Calculated properties

amorphous InGaZnO4, O atom (bonded to 2 Ga and 1 Zn at 1.78 to 1.98 Å), defect-free, quenched sample 8 / HSE06 on r2SCAN geometries (remark: such values missed their lab check; a learned potential made the glass) / quadrupole coupling C_Q of ¹⁷O: 4.53 MHz